We ran DFT-PBEsol on the band of the bend of CH bonded to two C and Hf (the 5th highest in wavenumber of 6 such; 4 modes per cell) at the reacting site before the step O-Hf(C5H5)2Cl* + H2O → O-Hf(C5H5)2(OH)* + HCl (earlier: HfCp2Cl2 binds at O-H and loses Cl as HCl) on hydroxylated α-cristobalite SiO<sub>2</sub>(101) (single silanols, 4.9 OH/nm²) (1.6 nm² supercell) (remark: not checked against measurements; rough, from few k-points) and found that its sum of the two in-plane components of the infrared intensity per cell is 47 km/mol.